PET-OMat-S (machine-learned potential) predicts that BaCoTe2O8 (space group C2/m) has a V/N of 17 Å³ per atom. mBEEF predicts that a (110)-oriented fluorite-type radium fluoride surface (9.0 Å film) has an electron affinity (EA) of 0.9 eV. hybrid DFT (HSE06) gives a (001)-oriented Sr3Pd2As3 surface (space group Cmcm) (7.9 Å film) a theoretical band gap of 0.0 eV. WC gives Rh_Ir in IrPt3 (space group Pm-3m) (1 in 8) a near-Fermi-level density of states (DOS, window half-width ≈ 0.4 eV) of 1.447 states/eV per atom. DFT-PBEsol gives Al_Zn (site 3 of 3) in SrZn3 (space group C2/m) (1 in 27) an energy of substitution of -0.2 eV. DFT (r2SCAN) predicts that a (010)-oriented VNiGe surface (space group Pnma) (7.2 Å film) (remark: doubtful) has a workfunction of 4.5 eV. PBEsol+DMFT predicts that Ag2MnSbSe4 (space group Pmn21) has a long-time d-shell moment in the paramagnet (maximum over sites) of 4.378 Bohr magnetons and a largest instantaneous d-shell magnetic moment of 4.435 Bohr magnetons. r2SCAN+SOC predicts that a (110)-oriented Hf3Zr2C2N3 surface (space group I4mm) (4.6 Å film) has a near-Fermi-level density of states (DOS, window half-width ≈ 0.2 eV) of 0.398 states/eV per atom. DFT-PBEsol gives KMgCuSe2 (space group P2/c) a Voigt–Reuss–Hill shear modulus of 7.77 GPa, an isotropic Young's modulus in the Voigt–Reuss–Hill (VRH) scheme of 20.56 GPa, a Hill-averaged Poisson ratio of 0.324, a polycrystalline longitudinal sound velocity of 2.832 km/s, a speed of sound (shear waves, polycrystal) of 1.447 km/s and a Debye characteristic temperature from elastic data of 164.0 K. hybrid DFT (HSE06) gives the (110) surface of La2AsSb (space group P4/mmm) (12.6 Å film) a workfunction of 4.0 eV. DFT (r2SCAN) predicts that Ba substituting for Mg in MgRh2 (space group Fd-3m) (1 in 8) has a near-Fermi-level density of states (DOS, window half-width ≈ 0.4 eV) of 0.871 states/eV per atom. DFT (r2SCAN) gives a (110)-oriented Ta3Ru4Al surface (space group P4/mmm) (4.3 Å film) a surface energy γ of 2.4 J/m^2. HSEsol predicts that a (11-20)-oriented RbNdS2 surface (space group R-3m) (4.1 Å film) has an electron affinity (EA) of 1.8 eV. DFT (r2SCAN) gives P substituting for As in Sc5Co2As (space group Fmmm) (1 in 4) a near-Fermi-level density of states (DOS, window half-width ≈ 0.4 eV) of 0.950 states/eV per atom. r2SCAN+D3(BJ)-ATM predicts that V_Se^0 (site 1 of 2) in yttrium(III) selenide (Y2Se3) (space group C2/m) (30-atom cell, Y-rich) (remark: doubtful: it includes the strain energy of another functional's geometry) has a defect formation enthalpy ΔHf of 1.1 eV. DFT (LDA) gives a (110)-oriented MnP-type vanadium monosulfide surface (8.3 Å film) a workfunction of 4.6 eV. DFT (LDA) predicts that In7SnAs5Sb (space group P1) (close pair) (remark: doubtful: it includes the strain energy of another functional's geometry) has an energy of the pair relative to the two isolated defects of -0.066 eV. WC gives the (001) surface plane of barium orthogermanate (Ba2GeO4) (space group I4/mmm) (6.5 Å film) an IP of 2.6 eV. N12-SX gives Br substituting for Te in Cs3RbTe2 (space group P-4m2) (1 in 8) (remark: doubtful: the moment doesn't fit the electron count, so bands are partly filled on this k-mesh) a theoretical largest Eg near the Fermi energy of 1.934 eV, a total magnetization of the cell of 0.657 Bohr magnetons and a maximum atom-resolved spin moment of 0.018 Bohr magnetons. DFT-PBEsol gives RuPt2Al4 (space group R-3m) (remark: without LO-TO splitting) a highest Γ-point phonon frequency of 360 cm^-1. DFT (r2SCAN) predicts that V_Ni^0 (site 1 of 3) in trinickel silicide (Ni3Si) (space group I4/mmm) (32-atom cell) has an average outward displacement of the defect's nearest neighbors of -0.041 Å and a largest displacement of a host atom of 0.140 Å. optB86b-vdW gives a (010)-oriented MoBiO4 surface (space group Pnc2) (8.1 Å film) a magnetization M of 0.2 μB/atom. DFT-PBEsol predicts that Pb_S^0 (site 2 of 3) in Pb5CdS6 (space group P-3m1) (36-atom cell) (remark: doubtful: the moment doesn't fit the electron count, so bands are partly filled on this k-mesh) has a theoretical energy separation between the highest filled and lowest empty states of 0.000 eV. DFT-PBEsol predicts that the (001) surface of V8AlGe2 (space group C2/m) (11.2 Å film) has a magnetization M of 0.1 μB/atom. DFT (LDA) gives P_S (3-fold site) in TlCuHfS3 (space group Cmcm) (1 in 18) (remark: doubtful: it includes the strain energy of another functional's geometry) an energy of substitution of 2.4 eV. DFT (r2SCAN) gives Au2BrI (space group P42cm) a mh* (harmonic average over directions) of 0.585 m_0. DFT-PBEsol predicts that a neutral Al vacancy (site 5 of 5) in Ga2Al5P4As3 (space group P1) (28-atom cell, from the pure elements) has a defect formation enthalpy ΔHf of 4.9 eV. DFT-PBEsol predicts that Rb2KRhCl6 (space group P-3m1) has an elastic stiffness c33 of 22.10 GPa, an elastic stiffness c44 of 4.45 GPa, a Hill-averaged Poisson ratio of 0.222, a polycrystalline longitudinal sound velocity of 2.554 km/s, a speed of sound (shear waves, polycrystal) of 1.527 km/s and a Debye characteristic temperature from elastic data of 158.5 K. DFT (r2SCAN) gives a (010)-oriented CsClF2 surface (space group C2/m) (12.1 Å film) an average nearest-neighbor distance ⟨dNN⟩ of 2.137 Å, a slab thickness between the outermost nuclei of 9.588 Å and a minimum distance between any two atoms of 1.866 Å. DFT-PBEsol gives V_Ni^0 (next to 12 Al) in Ni3Al8 (space group C2/m) (33-atom cell, Al-rich) a defect formation enthalpy ΔHf of 0.5 eV. SG4 gives Ge substituting for Bi in SrZnBiF (space group P4/nmm) (1 in 8) an energy of substitution of -0.2 eV. DFT (r2SCAN) predicts that Bi_Se in CsPSSe2 (space group Immm) (1 in 16) has a theoretical largest Eg near the Fermi energy of 0.579 eV and a theoretical energy separation between the highest filled and lowest empty states of 0.579 eV.